DFT results

* gaseous Zn2(C10H24N3O)2(Me)2 in the saturated vapor over solid Zn2(C10H24N3O)2(Me)2 (C10H24N3O has SMILES CN(C)CC([O-])(CN(C)C)CN(C)C), molecular solid, space group: P21/c, formula units per primitive cell: 2: PBE0-D4//rev-vdW-DF2 (remark: the same calculation in rev-vdW-DF2 missed its lab check on differences between like compounds; melting and decomposition are ignored; this method overstates metal-organics' vapor pressures, on average over tenfold) mole fraction (at the temperature where the vapor pressure is 1 Torr) 0.99